Calculations on Ga₂RuLa in No. 62 with r2SCAN meta-GGA yield an average Bader volume of La of 22.5 Å³, an average Bader volume of Ru of 21.3 Å³ and an average Bader volume of Ga of 17.9 Å³. With r2SCAN meta-GGA, we obtain for AlCaFrF₆ in No. 74 an average Bader volume of Fr of 41.3 Å³, an average Bader volume of Ca of 11.6 Å³, an average Bader volume of Al of 3.0 Å³ and an average Bader volume of F of 15.4 Å³. Calculations on Yb5Rh4Ge10 in P4/mbm with r2SCAN meta-GGA yield an average Bader volume of Yb of 15.7 Å³, an average Bader volume of Rh of 20.1 Å³ and an average Bader volume of Ge of 20.1 Å³. With r2SCAN meta-GGA, we obtain for TaFeSi2 in Immm an average Bader volume of Ta of 13.6 Å³, an average Bader volume of Fe of 11.3 Å³ and an average Bader volume of Si of 13.4 Å³. Calculations on Lu₂Li₄O₅ in No. 65 with r2SCAN meta-GGA yield an average Bader volume of Li of 3.7 Å³, an average Bader volume of Lu of 11.4 Å³ and an average Bader volume of O of 18.1 Å³. With r2SCAN+U, we obtain for K2BaUI8 in P2/m an average Bader volume of K of 24.0 Å³, an average Bader volume of Ba of 30.7 Å³, an average Bader volume of U of 22.0 Å³ and an average Bader volume of I of 59.5 Å³. With r2SCAN meta-GGA, we obtain for ZnNi₈Si₂ in No. 12 an average Bader volume of Ni of 10.9 Å³, an average Bader volume of Zn of 10.9 Å³ and an average Bader volume of Si of 10.1 Å³. Calculations on PdLi₂ in No. 191 with r2SCAN meta-GGA yield an average Bader volume of Li of 3.6 Å³ and an average Bader volume of Pd of 34.3 Å³. Calculations on Ca8Al in I4/mmm with r2SCAN meta-GGA yield an average Bader volume of Ca of 33.7 Å³ and an average Bader volume of Al of 69.0 Å³. With r2SCAN meta-GGA, we obtain for AlAuCa in No. 189 an average Bader volume of Ca of 13.6 Å³, an average Bader volume of Au of 35.3 Å³ and an average Bader volume of Al of 15.0 Å³. With r2SCAN+rVV10, we obtain for Ca2NiGe in R3m an average Bader volume of Ca of 26.4 Å³, an average Bader volume of Ni of 23.9 Å³ and an average Bader volume of Ge of 30.8 Å³. Calculations on Ir₂Rh₄W in No. 12 with r2SCAN meta-GGA yield an average Bader volume of W of 12.2 Å³, an average Bader volume of Rh of 13.9 Å³ and an average Bader volume of Ir of 15.6 Å³. With r2SCAN+rVV10, we obtain for V₂CrSe₄S₂ in No. 156 an average Bader volume of Cr of 9.5 Å³, an average Bader volume of V of 9.8 Å³, an average Bader volume of Se of 26.0 Å³ and an average Bader volume of S of 24.4 Å³. With r2SCAN meta-GGA, we obtain for Rh₃Zr₄Ge in No. 6 an average Bader volume of Zr of 14.4 Å³, an average Bader volume of Rh of 22.9 Å³ and an average Bader volume of Ge of 22.1 Å³. Calculations on Ru₆Zr₅Sc in No. 65 with r2SCAN meta-GGA yield an average Bader volume of Sc of 10.0 Å³, an average Bader volume of Zr of 13.0 Å³ and an average Bader volume of Ru of 21.8 Å³. With r2SCAN+rVV10, we obtain for RbSrYCl6 in P-31c an average Bader volume of Rb of 29.1 Å³, an average Bader volume of Sr of 19.0 Å³, an average Bader volume of Y of 13.9 Å³ and an average Bader volume of Cl of 37.9 Å³. Calculations on AuV₂Ta₂C₃ in No. 194 with r2SCAN meta-GGA yield an average Bader volume of Ta of 10.5 Å³, an average Bader volume of V of 9.3 Å³, an average Bader volume of Au of 22.1 Å³ and an average Bader volume of C of 11.2 Å³. Calculations on IrCoTiHf in No. 216 with r2SCAN meta-GGA yield an average Bader volume of Hf of 12.6 Å³, an average Bader volume of Ti of 9.8 Å³, an average Bader volume of Co of 15.2 Å³ and an average Bader volume of Ir of 24.8 Å³. Calculations on Sn₂InPdBa in No. 107 with r2SCAN meta-GGA yield an average Bader volume of Ba of 27.9 Å³, an average Bader volume of Pd of 24.8 Å³, an average Bader volume of In of 27.1 Å³ and an average Bader volume of Sn of 28.3 Å³. Calculations on Ca₅Si₃F in No. 140 with r2SCAN meta-GGA yield an average Bader volume of Ca of 15.0 Å³, an average Bader volume of Si of 41.2 Å³ and an average Bader volume of F of 14.5 Å³. Calculations on Ga₂Te₃ in No. 14 with r2SCAN+rVV10 yield an average Bader volume of Ga of 17.6 Å³ and an average Bader volume of Te of 42.8 Å³. Calculations on FeZrAs in No. 139 with r2SCAN meta-GGA yield an average Bader volume of Zr of 14.6 Å³, an average Bader volume of Fe of 12.7 Å³ and an average Bader volume of As of 21.4 Å³. Calculations on InNiSm in No. 189 with r2SCAN meta-GGA yield an average Bader volume of Sm of 19.3 Å³, an average Bader volume of Ni of 19.5 Å³ and an average Bader volume of In of 23.4 Å³. Calculations on RhNbB₃ in No. 63 with r2SCAN meta-GGA yield an average Bader volume of Nb of 11.2 Å³, an average Bader volume of Rh of 13.2 Å³ and an average Bader volume of B of 7.6 Å³.